Simulation summary

wurtzite HgTe (P63mc), (10-10) surface, 8.0 Å film / SevenNet-l3i5 (machine-learned potential) / surface energy: 0.1 J/m2
δ′-Ti2N(110) slab (I4_1/amd), 7.3 Å slab / DFT-PBE (remark: doubtful: it includes the strain energy of another functional's geometry) / surface energy: 2.7 J/m2
W5Mo2(100) slab (Fmmm), 7.9 Å slab / EAM (force field) / surface energy: 2.8 J/m2
NiAgCu4 (Cm), (010) surface, 5.5 Å film / EAM (force field) / surface energy: 1.4 J/m2
B2 HfCo(110) slab, 13.4 Å slab / DFT-PBE / surface energy: 1.7 J/m2
Ga2PSb(11-20) slab (R3m), 8.3 Å slab / vdW-DF (remark: doubtful: it includes the strain energy of another functional's geometry) / surface energy: 0.4 J/m2
Al2S3(0001) slab (R-3c), 5.4 Å slab / WC (remark: doubtful: it includes the strain energy of another functional's geometry) / surface energy: 0.6 J/m2
L12-ordered CuAu3(111) slab, 6.9 Å slab / DFT-r2SCAN (remark: doubtful: it includes the strain energy of another functional's geometry) / surface energy: 0.9 J/m2
L10 NiFe(110) slab, 8.7 Å slab / MEAM (force field) / surface energy: 2.1 J/m2
rock-salt HfN (Fm-3m), (001) surface, 11.3 Å film / DFT (LDA) (remark: doubtful: it includes the strain energy of another functional's geometry) / surface energy: 1.9 J/m2
RuNi (P4/mmm), (110) surface, 9.2 Å film / PW91 (remark: doubtful: it includes the strain energy of another functional's geometry) / surface energy: 2.5 J/m2
beta-Sn3N4(10-10) slab, 7.6 Å slab / DFT-PBEsol / surface energy: 1.3 J/m2
pyrite-type GeO2(001) slab, 4.8 Å slab / DFT-PBE / surface energy: 0.9 J/m2
Ti2SiGe3(100) slab (C2), 6.5 Å slab / PET-OMat-S (machine-learned potential) / surface energy: 1.4 J/m2
Ga2S3(11-20) slab (R-3c), 9.3 Å slab / r2SCAN+D3(BJ) (remark: doubtful: it includes the strain energy of another functional's geometry) / surface energy: 0.6 J/m2
CoPtCu (P3m1), (11-20) surface, 5.3 Å film / MACE-MPA-0 (machine-learned potential) / surface energy: 1.8 J/m2
NaCl(001) slab, 11.2 Å slab / CHGNet 0.3.0 (machine-learned potential) / surface energy: 0.1 J/m2; vs measured: surface energy = 0.3 J/m² ((001) face, extrapolated to 0 K, cleavage or contact angle)
FeNi2(110) slab (I4/mmm), 3.6 Å slab / DFT-PBE / surface energy: 2.2 J/m2
rock-salt CaTe(001) slab (Fm-3m), 12.6 Å slab / PET-OMAD-S (machine-learned potential) / surface energy: 0.3 J/m2
LaAu(010) slab (Cmcm), 22.7 Å slab / DFT (LDA) (remark: doubtful: it includes the strain energy of another functional's geometry) / surface energy: 0.9 J/m2
PbCdSSe(10-10) slab (P6_3mc), 10.7 Å slab / DFT-PBE / surface energy: 0.1 J/m2
HfZr2N3 (P-3m1), (10-10) surface, 8.3 Å film / PET-OMAD-S (machine-learned potential) / surface energy: 2.8 J/m2
TaVRu2(110) slab (P4/mmm), 10.3 Å slab / DFT-PBEsol / surface energy: 2.9 J/m2
hawleyite (CdS), (110) surface plane, 16.8 Å slab / PET-OMat-S (machine-learned potential) / surface energy: 0.4 J/m2
Ga4AlP5(11-20) slab (R3m), 5.7 Å slab / DFT (LDA) / surface energy: 1.1 J/m2
ZrNbN2(11-20) slab (P-6m2), 7.6 Å slab / DFT-PBEsol / surface energy: 2.7 J/m2
Ga2PAs (Pmn21), (100) surface, 7.9 Å film / DFT-PBE / surface energy: 0.5 J/m2
B1 MgTe(110) slab, 8.4 Å slab / PET-OMAD-S (machine-learned potential) / surface energy: 0.5 J/m2
Pt3Au2Cu (C2/m), (100) surface, 12.7 Å film / DFT-PBEsol / surface energy: 1.9 J/m2
CdTe(110) slab, 14.0 Å slab / r2SCAN+D4 / surface energy: 0.3 J/m2
PtCu(110) slab (P4mm), 3.9 Å slab / MEAM (force field) / surface energy: 1.8 J/m2
HfNi2Sb(10-10) slab (P6_3/mmc), 10.8 Å slab / WC (remark: doubtful: it includes the strain energy of another functional's geometry) / surface energy: 2.2 J/m2